{"compound": "ordered Ga₀.₆Al₀.₄As₀.₂Sb₀.₈", "space_group": "No. 44", "system": "(100) facet, 8.6 Å film", "method": "GGA-PBEsol", "computed smallest direct gap [eV]": 0.486}
{"compound": "Al4Sb3As", "space_group": "P-43m", "method": "PET-MAD-S 1.6 (machine-learned potential)", "bulk modulus [GPa]": 54}
{"compound": "Ge2 O6 Ti1", "space_group": "No. 5", "system": "(001) facet, 17.3 Å film", "method": "GGA-PBEsol", "electron affinity [eV]": 4.81}
{"compound": "ordered Hf₀.₅Zr₀.₂₅Ti₀.₂₅S₂", "space_group": "No. 12", "system": "isolated sheet, 1 layer", "method": "PBE+D3(BJ)", "electron effective mass [m_e]": 0.52}
{"compound": "In5GaAs6", "space_group": "Cm", "method": "SevenNet-l3i5+D3(BJ) (machine-learned potential)", "bulk modulus [GPa]": 56}
{"compound": "ordered Mg₀.₅Zn₀.₅O", "space_group": "No. 65", "method": "GGA-PBE", "static dielectric constant": 7.3}
{"compound": "Hf1 S4 V1", "space_group": "No. 10", "system": "isolated sheet, 2 layers", "method": "PBE+D3(BJ)", "magnetic moment [μB/atom]": 0.17}
{"compound": "C1 N2 Ti3", "space_group": "No. 71", "system": "(001) facet, 13.6 Å film", "method": "GGA-PBE", "mean distance to the nearest neighbour [Å]": 2.086, "distance between the film's outermost nuclei [Å]": 11.99, "shortest distance between two atoms [Å]": 2.019}